Calculated properties

According to rev-vdW-DF2, the band of the Si-O stretch of OH bonded to Si (mixed with the bend of OH bonded to Si; motion of the slab's own bonds; the higher in wavenumber of 2 such; one mode per cell) at the reacting site before the step O-H* + SiMe3(NMe2) → O-SiMe2(NMe2)* + CH4 on amorphous SiO2 with 4.1 OH per nm² (1.5 nm² cell) (remark: one small patch, and a learned potential made the glass) has a mean length of the stretching bonds of 1.607 Å.

As measured, SiC (6H, P63mc) has a defect level above the valence band of 0.6 eV (for Be, acceptor) and a defect level above the valence band of 0.6 eV (for Be, acceptor, deep Be centres with adjacent C vacancy). At the hybrid DFT (HSE06) level, a Be-for-Si substitution (BeSi) in 3C-SiC (net spin 2 μB at charge 0 and 1 μB at charge -1) (remark: the spin is unsure) shows a transition level above valence band (0/-1) of 0.44 eV and a transition level below conduction band (0/-1) of 1.79 eV.